When an O atom (bonded to 1 In, 1 Ga and 1 Zn; 3.25 Å from the defect) at an O vacancy (charge +2; the missing O was bonded to 1 Ga and 3 Zn; nearest metals Ga at 2.3 Å, Zn at 2.6 Å, Zn at 3.1 Å, Zn at 3.5 Å and Ga at 3.6 Å) in amorphous InGaZnO4 of low density (5.53 g/cm³) is calculated with LAK on r2SCAN geometries (remark: such values missed their lab check; a learned potential made the glass), the ¹⁷O QCC (C_Q) is 4.64 MHz.